DFT results

| Compound | Space group | System | Theory | Remark | Result |
|---|---|---|---|---|---|
| SrMgPd5P2 | #123 | point defect Mg_i^0, periodic cell with 36 atoms | DFT (LDA) | - | density of states within about 0.4 eV of the Fermi level 0.298 states/eV per atom |
| Ba2CaRuO6 | I4/m | - | hybrid DFT (HSE06) | not the ground state | density of states within about 0.4 eV of the Fermi level 0.095 states/eV per atom; spin polarisation near the Fermi level 84.73 %; largest spin moment on one atom 1.188 μB |
| AgCu5 | #123 | point defect V_Cu^0 (site 1 of 3), periodic cell with 54 atoms | hybrid DFT (HSE06) | - | density of states within about 0.4 eV of the Fermi level 0.231 states/eV per atom |
| Sr2Ca3LaTe6 | C2/m | K substituting for Sr, 1 in 6 | hybrid DFT (HSE06) | - | density of states within about 0.4 eV of the Fermi level 0.174 states/eV per atom |
| Ru2Al3 | #139 | point defect Li_Ru, 1 in every 18 substituted | r²SCAN+SOC | - | density of states within about 0.4 eV of the Fermi level 0.274 states/eV per atom |
| Au6Cu5 | Immm | Cd substituting for Au (next to 5 Au and 6 Cu), 1 in 18 | DFT (r2SCAN) | - | density of states within about 0.4 eV of the Fermi level 0.284 states/eV per atom |
| Heusler HfAu2In | - | point defect Sn_In, 1 in every 8 substituted | HLE17 | - | density of states within about 0.4 eV of the Fermi level 0.397 states/eV per atom |
| AuAg14Bi | #38 | point defect V_Ag^0 (site 3 of 7), periodic cell with 32 atoms | DFT (PBEsol) | - | density of states within about 0.4 eV of the Fermi level 0.302 states/eV per atom |